Simulation summary

At the RPBE on r2SCAN geometries level, lithium diffusion by exchange with a vacancy in cubic TiC (Fm3̄m, cubic) (on the Ti sublattice, in a pair with one Ti vacancy) (remark: not checked against measurements) shows an impurity–vacancy binding energy (positive if attractive) of 1.45 eV.
According to optB86b-vdW on r2SCAN geometries, iron diffusion by exchange with a vacancy in cubic Ag (Fm3̄m, cubic) (on the Ag sublattice, in a pair with one Ag vacancy) (remark: the same calculation in r2SCAN missed its lab check on differences between solutes) has an intrinsic diffusion activation energy (equilibrium vacancies) of 1.72 eV and an activation energy for diffusion with a frozen-in vacancy concentration of 0.78 eV.
According to r2SCAN+rVV10//rev-vdW-DF2, the reaction H₂* → 2 H* on Al/Ir-terminated IrAl(110) precovered with 4.9 I per nm² (1.02 nm² surface supercell) (remark: not checked against measurements; it may split as it lands) has a ΔE_rxn (species adsorbed separately) of -0.62 eV.
At the HSE06 on r2SCAN geometries level, an O atom (bonded to 2 Ga and 1 Zn; 3.01 Å from the defect) at an O vacancy holding one H (charge -1; as H on metal; the missing O was bonded to 2 Ga and 1 Zn; nearest metals Ga at 1.4 Å, Ga at 1.6 Å, Zn at 1.7 Å, Zn at 3.2 Å and Zn at 3.3 Å) in amorphous Ga-Zn oxide (Ga:Zn = 1:5) (remark: such values missed their lab check; a learned potential made the glass; it may ionize in a larger cell; metals trap two of the electrons, and in HSE06 such forms are almost never as stable as charge +1) shows an electric quadrupole coupling constant C_Q of the O-17 nucleus of 5.26 MHz.
At the r2SCAN + T-matrix level, Cu on Si's site in 3C-SiC (F-43m) (neutral, 3 unpaired electrons) (remark: not checked against measurements; leaves out scattering by the defect's spin or reorientation) shows a lowest resonant phonon-scattering frequency, sharp or broad, from the scattering phase shifts of 5.3 THz.
At the harmonic transition-state theory on RPBE//rev-vdW-DF2 level, the loss of one H atom from adsorbed CH₂ to the Rh(100) surface, leaving CH* and H* shows a decadic logarithm of the forward rate coefficient in s⁻¹ at 200 °C of 13.0, a decadic logarithm of the forward rate coefficient in s⁻¹ at 300 °C of 13.1, a decadic logarithm of the forward rate coefficient in s⁻¹ at 400 °C of 13.1 and a lg(k_rev/s⁻¹) at 300 °C, site-normalised, unit coverages of 6.1.
At the HSE level, zirconium incorporated on the silicon sublattice complexed with hafnium incorporated on the silicon sublattice in α-quartz SiO₂ (P3₂21, trigonal) (charge -1, spin 1/2, about C1 symmetry, nucleus: O with 1 Hf at 1.92 Å and 1 Zr at 1.98 Å, 1.98 Å from the atom with the most spin) (remark: a lower, rearranged state exists) shows a Fermi contact hyperfine coupling a_iso of ¹⁷O of -3.40 MHz, an A_dip(¹⁷O) (A∥ = A_iso + 2A_dip) of -10.1 MHz, a spin-up minus spin-down electron count in the atom's Voronoi cell of 0.081 electrons, a s contribution to the site's PAW-sphere spin magnetisation of 0.001 electrons and a p-orbital spin population in the atom's PAW sphere of 0.029 electrons.
According to r2SCAN with HSE06 band edges, iridium incorporated on the indium sublattice in InN (remark: a charge may not be stable; this method missed its lab check) has an upper limit of the stable charge-state range of 3 e.